Calculated properties

* otherwise hydrogen-terminated diamond(111), reaction PH3(g) → PH2* + H* (dissociative adsorption) at two neighbouring top atoms (bare C and bare C), A = 0.88 nm² per surface cell: r2SCAN+rVV10 (remark: its electronic state is in doubt) transition-state interatomic distance of the P–C bond made in the reaction 3.92 Å, transition-state interatomic distance of the H–C bond made in the reaction 1.84 Å, TS bond length of the P–H bond that is cleaved 1.49 Å, lower bound on the imaginary mode frequency at the first-order saddle point 55 cm-1